Simulation summary

NiAs (nickel monoarsenide) in F-43m, cubic was studied in DFT-r2SCAN (remark: doubtful: it includes the strain energy of another functional's geometry), where its formation enthalpy equals 0.02 eV/atom. In experiments on NiAs (hexagonal, P63/mmc), the formation enthalpy is -72 kJ/mol (298 K).
Within PET-OMat-S (machine-learned potential), SnGeSi12 in R3m is found to have a formation enthalpy of 0.06 eV/atom.
Cs2BaSi4 in Ima2, orthorhombic was studied in DFT-PBEsol (remark: doubtful: it includes the strain energy of another functional's geometry), where its formation enthalpy equals -0.21 eV/atom.
WTeS6 in P4/mmm was studied in DFT-PBEsol, where its formation enthalpy equals 0.44 eV/atom.
CoSi2 (cobalt disilicide) in Cmce, orthorhombic was studied in AM05, where its formation enthalpy equals -0.59 eV/atom. As measured, CoSi2 (Fm-3m) has a formation enthalpy of -102.9 kJ/mol.
Within DFT-PBEsol, Si2CGe in Pmm2, orthorhombic is found to have a formation enthalpy of 0.37 eV/atom.
Within DFT-PBEsol, GdCr2Ge2 in I4/mmm, tetragonal is found to have a formation enthalpy of -0.32 eV/atom.
Within DFT (LDA), Mo6GaAl in Pm-3 (remark: doubtful: it includes the strain energy of another functional's geometry) is found to have a formation enthalpy of -0.23 eV/atom.
CuNiO2 in Pmmm, orthorhombic was studied in DFT-PBE (remark: doubtful), where its formation enthalpy equals -0.55 eV/atom.
NbReS4 in P-6m2, hexagonal was studied in DFT-PBE (remark: doubtful: it includes the strain energy of another functional's geometry), where its formation enthalpy equals -0.74 eV/atom.
NiAl2 in P-3m1 was studied in DFT (LDA), where its formation enthalpy equals -0.33 eV/atom.
CdSiCTe in P3m1, trigonal was studied in DFT-PBEsol, where its formation enthalpy equals 0.68 eV/atom.
An ultrathin sheet of NbS2 (niobium(IV) sulfide) was studied in DFT-PBEsol, where its formation enthalpy equals -1.12 eV/atom.
Within SCAN, Fe2PI in P-6m2, hexagonal (remark: doubtful: it includes the strain energy of another functional's geometry) is found to have a formation enthalpy of 0.13 eV/atom.
Within PBE+D3(BJ), AuGaS2 in P-6m2, hexagonal is found to have a formation enthalpy of -0.17 eV/atom.
Within SevenNet-l3i5 (machine-learned potential), Dy2CF2 in P-3m1 is found to have a formation enthalpy of -2.48 eV/atom.